Simulation summary

Q: What does B3LYP-D4/C-PCM with 12 explicit outer waters give for [ZrCl6]2- (solvent: water) (oct., spin mult. 1)?
A: The average Zr–Cl bond length is 2.498 Å, the number of H-bonds donated by the solute to the outer waters is 0.00 and the hydrogen-bond number NHB (donor: outer waters, acceptor: solute) is 5.